Compound & Symmetry & System & Method & Remark & Result \\
\hline
Gd2Mo4O15 & P-1 & neutral Mo vacancy, site 2i at 0.48 0.07 0.13, Mo-rich & r2SCAN & - & energy of formation 11.71 eV \\
scheelite-type CaZnF$_{4}$ & - & substitutional La on the Ca site (La$_{\mathrm{Ca}}$), growth conditions most conducive to defect formation & r2SCAN with HSE06 band edges & further charges may be stable & defect formation energy of the +1 charge state for E$_{F}$ at the valence band edge -4.94 eV \\